DFT results

RhCl(ads) on (Al,Rh)-terminated RhAl(110) with I preadsorbed at 4.9 nm⁻², surface cell area 1.01 nm² by RPBE//rev-vdW-DF2 (remark: the same calculation in rev-vdW-DF2 missed its lab check on clean surfaces) => formation energy (against Rh(s), HCl(g) and H2(g)) 0.09 eV, change in adsorption energy from the clean surface (positive if weaker) 0.06 eV
MgO, Ti–B defect pair ($\mathrm{Ti_{Mg}}$–$\mathrm{B_{Mg}}$), charge -1, Cs symmetry, atom: the defect's B, with 1 O, 1 Ti and 2 Mg as neighbours by r2SCAN => on-site force constant (stiffest axis, with all other atoms held) 26.1 eV/Å², on-site force constant (middle axis, with all other atoms held) 9.33 eV/Å², on-site force constant (softest axis, with all other atoms held) 6.44 eV/Å²
Ru (P6$_{3}$/mmc, hexagonal), brittle cleavage along a (0001) sheet of Nb solutes occupying Ru lattice sites, 3.95 Nb atoms/nm² (1 per 4 primitive surface cells), charge-neutral supercell, cleaved between atomic layers 2.13 Å apart, Nb on the relaxed cleavage surface by r2SCAN => work function (of the face with Nb) 4.89 eV
Mo$_{2}$C (Pbcn, orthorhombic), F interstitial, lowest-energy site, F coordinated by 3 Mo and 1 C by r2SCAN => vibrational energy ħω of F in the fixed host (lowest of three modes) 12 meV, vibrational energy ħω of F in the fixed host (middle of three modes) 17 meV, vibrational energy ħω of F in the fixed host (highest of three modes) 78 meV
hydroxylated α-cristobalite SiO$_{2}$(101) (single silanols, 4.9 OH/nm²), band of the Hf-O stretch of OH bonded to Hf and Zr (mixed with the skeletal bend at Zr bonded to three Cl and two O; one mode per cell) at the reacting site after the step Hf-O-H* + ZrCl4 → Hf-O-ZrCl3* + HCl (earlier: HfCl4 binds at O-H and loses Cl as HCl, then H2O replaces the grafted group's Cl with OH, releasing HCl (three times)), cell area 1.6 nm² by r2SCAN+rVV10 (remark: the product may have lower forms) => mean length of the stretching bonds 2.067 Å, Cartesian force constant between the bond's two atoms (along the bond) 10.7 eV/Å², share of the named motion in the band 30 %
SiH$_{2}$CH$_{3}$ on the Si-terminated tetragonal MoSi$_{2}$(112) surface at an initial Cl coverage of 8.1 atoms/nm², surface cell area 1.24 nm² by r2SCAN+rVV10//rev-vdW-DF2 (remark: the same calculation in rev-vdW-DF2 missed its lab check on clean surfaces; the surface itself rearranges; the layer rearranges into a higher form than its reference, and a lower one may exist; an adsorbed state may be short-lived; the layer has a lower arrangement that the search missed; may include a further rebuilding of the surface) => formation energy (against CH4(g), SiH4(g) and H2(g)) 0.60 eV, change in adsorption energy from the clean surface (positive if weaker) 1.26 eV
monoclinic HfO$_{2}$($\bar{1}$11) ALD starting surface with 2.3 terminal hydroxyls and 2.3 bridging hydroxyls (OH) per nm², reaction O-H* + VOCl3 → O-VOCl2* + HCl (first ligand exchange), 1.31 nm² surface cell by rev-vdW-DF2//r2SCAN+rVV10 (remark: not checked against measurements) => adsorption energy before reaction (negative if bound) -1.33 eV, reaction energy (from the separated reactants to the separated products) -0.76 eV, reaction energy (from the separated reactants to the separated products, at the best site found) -1.51 eV
bixbyite In2O3 (Ia-3), Mo on In's site next to interstitial O, charge 0, spin 1/2, on the In site with 6 O at a mean 2.19 Å, about C1 symmetry, nucleus: In with 6 O at 2.13 to 2.31 Å, 3.31 Å from the atom with the most spin by r2SCAN on HSE06 geometries (remark: the isotropic part lacks core polarization) => isotropic ¹¹⁵In hyperfine coupling a 250 MHz, axial ¹¹⁵In hyperfine coupling b (A∥ = a + 2b) 4.68 MHz
W(110), with half a layer of O in threefold hollows (2×1), C atom (in C6H14N; bonded to 3 H and C; one of 4 alike) of the adsorbed product of the step SiH3(NiPr2) → SiH3* + NiPr2*, coverage 0.88 per nm² by r2SCAN on r2SCAN+rVV10 geometries (remark: the product may have lower forms) => Bader charge of C (ground state) 0.01 e, Bader charge of C (with the core hole, counting its charge) -1.10 e, adsorbate's gain of Bader electrons with the core hole (which overstates the charge transfer) 0.45, range of the initial-state C 1s shifts over the like atoms (highest less lowest) 0.11 eV
baddeleyite (ZrO$_{2}$), substitutional Ga impurity at the Zr site, charge +2, spin 3/2, about C1 symmetry, nucleus: Ga with 5 O at 1.87 to 2.17 Å, part of the defect, 2.17 Å from the atom with the most spin by HSE06 (remark: a lower, rearranged state exists) => quadrupole coupling eQVzz/h of ⁶⁹Ga -26.2 MHz, field-gradient asymmetry η 0.59, net spin on the atom (in its Voronoi cell) -0.012 electrons, net s spin on the atom (in its PAW sphere) -0.007 electrons, net p spin on the atom (in its PAW sphere) -0.011 electrons, net d spin on the atom (in its PAW sphere) 0.001 electrons
C (Fd$\bar{3}$m, cubic), interstitial carbon atom at the Frank partial dislocation bounding an extrinsic stacking fault, Burgers vector 1/3⟨111⟩, line along ⟨110⟩, fault plane (111), core structure: 5/7 ring, with every atom fourfold, one defect per 10.1 Å of line by dielectric-dependent r2SCAN hybrid on r2SCAN geometries (remark: the same calculation in r2SCAN missed its lab check in Si) => binding energy to the dislocation (positive if they attract, charge 0) 8.12 eV
amorphous Al2O3 on amorphous InGaZnO4, In atom (bonded to 4 O at 2.07 to 2.31 Å and 1 S at 2.46 Å; bonded to the added S; 1.2 Å into the amorphous InGaZnO4 from the interface) at an O vacancy with added S (charge 0; 0.3 Å into the amorphous Al2O3 from the interface) in a stack by HSE06 (remark: one small model of the interface; includes a wider rearrangement of the stack) => intrinsic-atomic-orbital (IAO) charge of In (ground state) 1.14 e
perovskite BaZrO$_{3}$ with 1 V_Zr + 2 V_O per 8 f.u., most stable configuration found, stress-free, Pm symmetry, pseudocubic setting (a ≤ b ≤ c) by PBEsol on r2SCAN+rVV10 geometries (remark: not checked against measurements) => mean Born effective charge of O along a -2.72 e, mean Born effective charge of O along b -2.72 e, mean Born effective charge of O along c -2.73 e
SiH$_{3}$CH$_{3}$ adsorbate on delta-Ni$_{2}$Si(100) indexed with b < a < c, Ni termination, precovered with CO at 5.7 nm⁻², surface cell area 1.05 nm² by optB88-vdW//rev-vdW-DF2 (remark: the same calculation in rev-vdW-DF2 missed its lab check on clean surfaces; the layer rearranges into a higher form than its reference, and a lower one may exist) => adsorption energy (negative if bound) -1.34 eV
am-Ga$_{2}$O$_{3}$, Ga atom (bonded to 5 O; 3.23 Å from the defect) at an O vacancy (charge +2; the missing O was bonded to 3 Ga; nearest metals Ga at 2.1 Å, Ga at 2.1 Å, Ga at 2.2 Å, Ga at 3.1 Å and Ga at 3.1 Å) by r2SCAN (remark: not checked against measurements; a learned potential made the glass; without the cell's charged background, about 0.2 eV higher per unit of positive charge; with the core hole its sign may differ) => initial-state Ga 1s binding-energy shift (relative to its element's mean in the defect-free film) -0.03 eV, initial-state Ga 1s binding-energy shift (relative to the same atom without the defect) 0.25 eV
coherent Si$_{0.5}$Ge$_{0.5}$/Si(001) heterostructure with Si$_{0.5}$Ge$_{0.5}$ strained to the substrate, Si atom (bonded to 2 Si at 2.36 to 2.50 Å and 1 Ge at 2.40 Å; 2.0 Å from the defect's centre; 3.5 Å into the Si0.5Ge0.5 from the interface) at a Si vacancy (charge 0; 4.9 Å into the Si0.5Ge0.5 from the interface) in a stack by r2SCAN ΔSCF on HSE06 geometries (remark: atoms' shifts narrowly missed their lab check; one small model of the interface; the frozen core made Si's shifts 12% too large in test molecules) => core-level Si 2p binding-energy shift (relative to the mean line inside the Si0.5Ge0.5 without the defect) 0.04 eV
clean rutile TiO$_{2}$(110), ordered monolayer of the amine C18H39N (R-NH2 → RNH2*, R = octadecyl), 2.61 molecules/nm², 1 per cell by rev-vdW-DF2 (remark: this kind of calculation missed its lab check; sensitive to the slab's thickness; such changes were mostly too negative) => change in work function on coating (the step in the vacuum level, with no band bending) -1.84 eV
fourth transition state in the aqueous cleavage of the V-O bond of VO(OH)2-OVO(OH)2 (a cluster model of V2O5) by H2O2 (keeping its O-O bond), 3 further explicit waters, etchant at 1 mol/L, a path on which the metal first binds the new group; at this point: V-O breaks by B3LYP-D4/C-PCM => V-O distance (bond to the leaving group) 3.049 Å, magnitude of the imaginary frequency 66 cm-1
corundum (Al$_{2}$O$_{3}$), Hf–Hf defect pair ($\mathrm{Hf_{Al}}$–$\mathrm{Hf_{Al}}$), charge 0, spin 1, about Ci symmetry, nucleus: O with 3 Al at 1.83 to 1.98 Å and 1 Hf at 2.08 Å, 2.08 Å from the atom with the most spin, mean of 2 alike by PBEsol on HSE06 geometries (remark: the ground state is unsure) => isotropic ¹⁷O hyperfine coupling a -3.04 MHz, axial ¹⁷O hyperfine coupling b (A∥ = a + 2b) -1.18 MHz, net spin on the atom (in its Voronoi cell) 0.044 electrons
amorphous indium gallium oxide with an atomic In:Ga ratio of 1:1, O atom (bonded to 1 In and 2 Ga; 2.68 Å from the defect) at an O vacancy holding one H (charge -1; as H on metal; the missing O was bonded to 3 In and 1 Ga; nearest metals Ga at 1.9 Å, In at 2.4 Å, In at 2.6 Å, In at 2.7 Å and In at 3.1 Å) by LAK on r2SCAN geometries (remark: such values missed their lab check; a learned potential made the glass; it may ionize in a larger cell; metals trap two of the electrons, and in HSE06 such forms are almost never as stable as charge +1; includes a lasting rearrangement of the glass) => quadrupole coupling C_Q of ¹⁷O 5.60 MHz
alpha-quartz GeO$_{2}$ (P3$_{1}$21, trigonal), substitutional Ce impurity at the Ge site, optimal growth conditions for doping, Ce at -8.97 eV and Ge at -3.08 eV on a chemical-potential scale where the pure elements are 0 by r2SCAN with HSE06 band edges + a polaron self-interaction correction (remark: not converged with the cell's size; not checked against measurements) => formation energy with Fermi level at valence band top (charge +1) 0.52 eV
titanium adatom on zirconium (0001) by r2SCAN+rVV10 (remark: this method missed its lab check on metal adatoms; the slab's magnetism may be an artefact) => adsorption energy from the free atom (negative if bound) -3.796 eV
otherwise H-terminated Ge(110), band of the symmetric B-H stretch of BH2 bonded to two Ge (one mode per cell) at the reacting site after the step B2H6(g) → BH3* + BH3(g) (at two bonded surface atoms (bare Ge and bare Ge)), cell area 1.4 nm² by PBEsol (remark: the product may have lower forms) => harmonic wavenumber 2471 cm-1
bixbyite Y$_{2}$O$_{3}$, F–F defect pair ($\mathrm{F_{O}}$–$\mathrm{F_{O}}$), charge +1, spin 1/2, about C1 symmetry, nucleus: Y with 6 O at 2.28 to 2.33 Å, 3.89 Å from the atom with the most spin by PBEsol on HSE06 geometries (remark: this charge is never the stable one) => net spin on the atom (in its Voronoi cell) 0.092 electrons
extra Y atom in phosphosilicate glass with one P to eight Si, charge state q = +3, electron chemical potential at midgap, average over the cells' most stable sites by r2SCAN (remark: not checked against measurements; the glass is a bond-switching model) => solution energy (against bulk Y) -0.59 eV, solution energy (against a free Y atom) -4.70 eV
reaction SiH3Cl* → SiH2Cl* + H* on Si-terminated MnP-type RhSi(011) (axes b < a < c) precovered with 4.4 PF3 per nm², surface cell area 1.58 nm² by harmonic transition-state theory on r2SCAN+rVV10//rev-vdW-DF2 (remark: the same calculation in rev-vdW-DF2 missed its lab check on clean surfaces' barriers) => log10 of the backward rate constant in s⁻¹ (300 °C, per site at unit coverages) 6.7
In-Ga-Zn oxide (amorphous, 1:3:2 metal atomic ratio), O atom (neighbours Ga at 1.88 Å (which has 5 O), Ga at 1.92 Å (5 O), Ga at 1.93 Å (5 O), In at 2.39 Å (6 O)), defect-free, melt-quenched sample 8, broadened by 1 eV, energy scale aligned to the experimental peak of ZnO by r2SCAN with a full core hole (remark: such values missed their lab check; a learned potential made the glass) => onset of the O K-edge absorption (where the cross-section reaches 0.25 Mb) 532.75 eV, centroid of the O K-edge absorption (over 528 to 548 eV) 539.52 eV, peak energy of the O K-edge absorption (1st of 3 peaks) 534.5 eV, peak energy of the O K-edge absorption (2nd of 3 peaks) 538.2 eV, peak energy of the O K-edge absorption (3rd of 3 peaks) 543.3 eV
H-decorated B_Si near the (001) Si–HfO$_{2}$ interface, top interface HfO$_{2}$/Si(001), no. 1, 8.6 Å on the Si side by r2SCAN (remark: one site in one model; not checked against measurements) => binding energy (positive if bound) relative to interstitial H 7.9 Å into the Si (Fermi level at the VBM of Si) 0.92 eV, binding energy (positive if bound) relative to interstitial H 7.9 Å into the Si (Fermi level at mid-gap of Si) 0.92 eV, binding energy (positive if bound) relative to interstitial H 7.9 Å into the Si (Fermi level at the CBM of Si) 0.55 eV
Sc on Hf's site near the interface of monoclinic HfO2(001) on amorphous SiO2, 1.1 Å into the monoclinic HfO2 from interface 2, at a site bonded to 7 O by HISS (remark: one site in one model; shallow levels aren't counted) => stable charge with the Fermi level at the VBM of monoclinic HfO2 1 e, stable charge with the Fermi level at the CBM of monoclinic HfO2 -1 e
H$_{3}$PO$_{4}$-induced splitting of Si(OSiH$_{3}$)F$_{2}$-OSiH$_{3}$ (SiO$_{2}$ model cluster) at its Si–O bond under aqueous conditions, 1 extra explicit H2O, 1 M etchant, associative mechanism by ωB97M-V/SMD//B3LYP-D4 (remark: this method missed its lab check) => Gibbs energy of the reactant complex relative to the separated reactants (25 °C) 25.6 kJ/mol, Gibbs energy of the first transition state relative to the separated reactants (Si-O forms, 25 °C) 36.2 kJ/mol, Gibbs energy of the intermediate relative to the separated reactants (adduct, 25 °C) 33.5 kJ/mol, Gibbs energy of the second transition state relative to the separated reactants (Si-O breaks and H transfer, 25 °C) 55.6 kJ/mol, Gibbs energy of the product complex relative to the separated reactants (25 °C) 37.3 kJ/mol
AlN, vacancy–Ga defect pair ($\mathrm{V_{Al}}$–$\mathrm{Ga_{Al}}$), overall spin moment 1 μB when the defect charge is -2, 0 μB when it is -3, metastable arrangement when it is -2 by r2SCAN => mass-weighted displacement ΔQ between the charge states (-2/-3) 1.47 amu^½ Å, largest displacement of an atom between the charge states (-2/-3) 0.14 Å
In-Ga-Zn oxide (amorphous, 10:1:1 metal atomic ratio), O atom (bonded to 4 In at 2.12 to 2.24 Å) (the lower in coupling of 2 such), quenched, defect-free, sample ID 5 by r2SCAN with semicore states (remark: such values missed their lab check; a learned potential made the glass) => quadrupole coupling C_Q of ¹⁷O -1.48 MHz